Computed values

* Al3Co2RhHf3 in No. 157, neutral Al_{Co} center, 27-atom cell, chemical potentials of the pure elements: AM05 (remark: doubtful: it includes the strain energy of another functional's geometry) formation energy 0.31 eV
* Lu2GeSiO7 in No. 8, neutral V_{O} center (site 3 of 5), 33-atom cell, chemical potentials of the pure elements: BEEF-vdW (remark: doubtful: it includes the strain energy of another functional's geometry) formation energy 3.92 eV
* SnLa4SbSe2 in No. 10, neutral V_{Sb} center, 32-atom cell, chemical potentials of the pure elements: DFT-HSE06 (remark: doubtful: it includes the strain energy of another functional's geometry) formation energy 3.75 eV
* Ni2Pt3Fe in No. 65, neutral V_{Ni} center (site 2 of 3), 36-atom cell, chemical potentials of the pure elements: DFT-r2SCAN formation energy 1.24 eV
* Al8Cu2MoW in No. 149, neutral B_{i} center, 36-atom cell, chemical potentials of the pure elements: r2SCAN+SOC (remark: doubtful: it includes the strain energy of another functional's geometry) formation energy 0.49 eV
* Al2Ga6N5P3 in No. 8, neutral Cu_{i} center, 32-atom cell, chemical potentials of the pure elements: PET-OMat-S (machine-learned potential) formation energy 2.01 eV
* AgCsBr2Cl in No. 139, neutral Br_{Ag} center (4-fold site), 30-atom cell, chemical potentials of the pure elements: SCAN (remark: doubtful: it includes the strain energy of another functional's geometry) formation energy 1.50 eV
* Pd9ZrLa2 in No. 123, neutral V_{Pd} center (site 4 of 4), 24-atom cell, chemical potentials of the pure elements: vdW-DF-cx (remark: doubtful: it includes the strain energy of another functional's geometry) formation energy 2.15 eV
* MgY3C in Pm-3m, neutral Mg vacancy, 40-atom cell, from the pure elements: DFT (LDA) formation energy 1.56 eV
* TaNb2Mo2Si10 in Fmmm, neutral Mo vacancy, 45-atom cell, from the pure elements: PET-OMat-S (machine-learned potential) formation energy 4.67 eV
* CuAlF6 in R-3, neutral H interstitial, 32-atom cell, from the pure elements: MS-PBEl (remark: doubtful: it includes the strain energy of another functional's geometry) formation energy -1.04 eV
* gallium sesquioxide in No. 160, neutral V_{O} center (site 2 of 3), supercell of 35 atoms, under gallium-rich conditions: MACE-MPA-0 (machine-learned potential) formation energy 0.58 eV
* PtIr3Zr2Si4 in No. 115, neutral V_{Ir} center (5-fold site), 40-atom cell, chemical potentials of the pure elements: DFT-HSE06 (remark: doubtful: it includes the strain energy of another functional's geometry) formation energy 3.03 eV
* Mg5Sr in No. 123, neutral V_{Sr} center, supercell of 54 atoms, under magnesium-rich conditions: DFT-PBEsol formation energy 1.22 eV
* RhRuZrMg in No. 99, neutral Ru_{Mg} center, 32-atom cell, chemical potentials of the pure elements: DFT-r2SCAN formation energy 1.69 eV
* WTa2Se2Te4 in No. 156, neutral Ta_{Te} center (site 3 of 4), 36-atom cell, chemical potentials of the pure elements: MACE-MPA-0 (machine-learned potential) (remark: doubtful: it includes the strain energy of another functional's geometry) formation energy 3.51 eV
* CrRb2F5 in No. 123, neutral F_{i} center, 32-atom cell, chemical potentials of the pure elements: DFT-r2SCAN formation energy -0.82 eV
* L12 YPd3 in Pm-3m, neutral Y vacancy, 32-atom cell, Pd-rich: DFT-r2SCAN (remark: doubtful) formation energy 1.96 eV
* AuRhNb in No. 107, neutral Rh_{Au} center, 27-atom cell, chemical potentials of the pure elements: DFT-PBEsol formation energy -0.13 eV
* Pt3Ir3V2 in No. 187, neutral Ir_{Pt} center, 24-atom cell, chemical potentials of the pure elements: DFT-r2SCAN formation energy -0.25 eV
* Sc2HfIr9 in P4/mmm, neutral B interstitial, 24-atom cell, from the pure elements: TM (remark: doubtful: it includes the strain energy of another functional's geometry) formation energy -1.71 eV
* GaZn3Sr in No. 107, neutral O_{i} center, 25-atom cell, chemical potentials of the pure elements: DFT-r2SCAN formation energy -3.12 eV
* RhHfP in No. 157, neutral Hf_{Rh} center, 27-atom cell, chemical potentials of the pure elements: DFT-HSE06 (remark: doubtful: it includes the strain energy of another functional's geometry) formation energy 1.88 eV
* Al8CuMoTa in No. 8, neutral V_{Al} center (next to 8 Al, 2 Mo and 2 Ta), 33-atom cell, chemical potentials of the pure elements: optB88-vdW (remark: doubtful: it includes the strain energy of another functional's geometry) formation energy 1.61 eV
* Pd3Pt5 in No. 166, neutral V_{Pd} center, supercell of 32 atoms, under palladium-rich conditions: vdW-DF3-opt1 (remark: doubtful: it includes the strain energy of another functional's geometry) formation energy 1.09 eV
* Au7Pd3 in No. 12, neutral Au_{Pd} center (next to 10 Au and 2 Pd), supercell of 30 atoms, under gold-rich conditions: DFT-PBEsol formation energy -0.14 eV
* Sr3In8Sn3 in C2/m, neutral Sn vacancy (12-fold site), 28-atom cell, from the pure elements: SOGGA (remark: doubtful: it includes the strain energy of another functional's geometry) formation energy 0.86 eV
* Mg3Cd3Zn2S8 in P-4, neutral Zn vacancy (site 2 of 2), 32-atom cell, from the pure elements: MACE-MPA-0 (machine-learned potential) formation energy 3.45 eV
* TiHf5N6 in No. 10, neutral Ti_{Hf} center (site 3 of 3), 24-atom cell, chemical potentials of the pure elements: DFT-HSE06 (remark: doubtful: it includes the strain energy of another functional's geometry) formation energy 0.12 eV
* In4Ag2PdLa in No. 166, neutral V_{In} center (4-fold site), 32-atom cell, chemical potentials of the pure elements: TM (remark: doubtful: it includes the strain energy of another functional's geometry) formation energy 1.31 eV
* C14 Ir2Mg, neutral V_{Ir} center (12-fold site), supercell of 36 atoms, under iridium-rich conditions: DFT-r2SCAN formation energy 1.23 eV
* Zn5MgS5Te in No. 156, neutral Zn_{i} center, 48-atom cell, chemical potentials of the pure elements: PET-OMat-S (machine-learned potential) formation energy 1.61 eV